1. Au3FeTi4 in P4/mmm, No. 123: MACE-MPA-0 (machine-learned potential) bulk modulus 134 GPa
2. VPO5 in P4/nmm, started as P4/nmm: PBEsol bulk modulus 51 GPa
3. GaCo3Fe2 in P-3m1, No. 164: MACE-MPA-0 (machine-learned potential) bulk modulus 206 GPa
4. Bi4SrO6Br2 in I4/mmm, No. 139: rVV10 bulk modulus 47 GPa
5. WTiS2Se2 in P-3m1, No. 164, in the unit cell of NbWS2Se2: rVV10 bulk modulus 48 GPa
6. Mo4Ag in I4/m: r2SCAN bulk modulus 224 GPa
7. SnTa3C in Cmcm, No. 63: MACE-MPA-0 (machine-learned potential) bulk modulus 182 GPa
8. Sr6SnSiNF in F-43m: HSE06 bulk modulus 41 GPa
9. GaNiCo2 in P4/mmm, No. 123, in the unit cell of Pt2NiGa: r2SCAN bulk modulus 65 GPa
10. Al6Mn2LuLa in Fm-3m, No. 225: r2SCAN bulk modulus 93 GPa
11. Ag2Cu7 in P-31m, on the lattice of Ni2Cu7: SevenNet-l3i5 (machine-learned potential) bulk modulus 317 GPa
12. Ni15CoFe4 in P4/mmm, No. 123: MEAM (force field) bulk modulus 187 GPa
13. Cu3TaZr2 in P4/mmm, No. 123: PET-OMat-S (machine-learned potential) bulk modulus 134 GPa
14. NbAg2 in P6/mmm, on the lattice of NbCu2: r2SCAN bulk modulus 424 GPa
15. Bi4Sb2Se9 in Cm, No. 8: PET-OMat-S+D3(BJ) (machine-learned potential) bulk modulus 38 GPa
16. Zn3NaCsO4 in Cm, No. 8: MACE-MPA-0 (machine-learned potential) bulk modulus 69 GPa